First-principles data

HSE06 predicts that KNaS (space group P63/mmc) has a density ρ of 2.010 g cm⁻³, a mean nearest-neighbour (NN) spacing of 2.942 angstrom, a unit-cell edge length a of 4.708 angstrom, a unit cell dimension c of 8.102 angstrom and an average of the 3 shortest interatomic distances from the Na site of 2.718 angstrom.

r2SCAN gives Cs2ZnMgI2Br4 (space group I4/mmm) a density ρ of 4.484 g cm⁻³, a mean nearest-neighbour (NN) spacing of 2.879 angstrom, a unit-cell edge length a of 7.758 angstrom, a unit cell dimension c of 11.43 angstrom and an average of the 6 shortest interatomic distances from the Zn site of 2.770 angstrom.

r2SCAN gives W5Ru3 (space group P-4m2, No. 115) a density ρ of 16.73 g cm⁻³, a mean nearest-neighbour (NN) spacing of 2.538 angstrom, a unit-cell edge length a of 4.961 angstrom, a unit cell dimension c of 4.929 angstrom and a d_avg (Ru site to first-shell neighbours) of 2.807 angstrom.

r2SCAN gives Ta3Ir (space group Pm-3n) a density ρ of 17.98 g cm⁻³, a mean nearest-neighbour (NN) spacing of 2.646 angstrom, a unit-cell edge length a of 5.140 angstrom and an average of the 12 shortest interatomic distances from the Ir site of 2.873 angstrom.